Pt2IBr2Cl3 [Cc, monoclinic] by r2SCAN -> mixing energy relative to PtI2Br and PtBrCl2 in the C2/c structure 0.604 meV per atom